DFT results

- K2AuGaF6 [C2/m]: DFT (r2SCAN) average volume per atom 18.2 Å3/atom
- Ba4PTe2Br [I4/mmm]: PET-OMAD-S+D3(BJ) (machine-learned potential) average volume per atom 37.6 Å3/atom